Calculated properties

PET-OMAD-S+D3(BJ) (machine-learned potential) predicts that MoW3S6Se2 (space group Cm) (+1.6% uniaxial strain along [001], other dimensions held) has an energy relative to the unstrained cell of 3.192 meV/atom and a uniaxial stress, positive in tension of 3.725 GPa.